DFT results

Task: estimate the DFT (r2SCAN) result for a Ga atom (bonded to 4 O; 3.62 Å from the defect) at an O vacancy holding one H (charge -1; as H on metal; the missing O was bonded to 2 In and 1 Ga; nearest metals Zn at 1.7 Å, In at 2.0 Å, In at 2.5 Å, Zn at 3.0 Å and Ga at 3.5 Å) in non-crystalline InGaZnO4 formed by cooling at 270 kelvin per picosecond (remark: such values missed their lab check; a learned potential made the glass; it may ionize in a larger cell; metals trap two of the electrons, and in HSE06 such forms are almost never as stable as charge +1; the sign means little, as η is near 1).
Answer: nuclear quadrupole coupling constant C_Q of ⁷¹Ga -17.4 MHz and η_Q 0.94

Task: estimate the r2SCAN+rVV10 result for a C atom (in C4H10Al; bonded to 3 H and C; 2.7 Å above the adsorbate-free surface's top heavy atom) of the adsorbed product of the step O-H* + AlEt3 → O-AlEt2* + C2H6 on hydroxylated α-cristobalite SiO2(101) (single silanols, 4.9 OH/nm²) (coverage 0.61 per nm²) (remark: the product may have lower forms).
Answer: carbon–hydrogen bond length 1.09 Å and bond distance R(C–C) 1.54 Å